First-principles data

Compound & Space group & Case & Functional & Remark & Result \\
\hline
KNbO2F2 & No. 40 & - & r2SCAN & - & rigidity modulus 27 GPa; elastic modulus 69 GPa \\
CuMg2ScTe4 & No. 121 & element: Cu & r2SCAN+rVV10, harmonic & - & lowest optical phonon frequency ω_opt(Γ) in r2SCAN (< 0 if imaginary) 52 cm^-1; highest zone-centre mode frequency from r²SCAN, neglecting LO–TO splitting 269 cm^-1; lowest r2SCAN phonon frequency at zone-boundary points q = G/2 (negative if imaginary) 31 cm^-1; r²SCAN minimum phonon frequency (negative if imaginary, otherwise set to 0) 0 cm^-1; highest frequency in the r²SCAN phonon dispersion 292 cm^-1; r²SCAN mean phonon frequency 144 cm^-1 \\
VBO4 & No. 82 & - & PBEsol & without LO-TO splitting & maximum zone-center phonon frequency (no LO-TO splitting) 1080 cm^-1 \\
GaAlSi4As2 & No. 186 & - & r2SCAN+rVV10 & - & calculated lowest direct bandgap 1.44 eV \\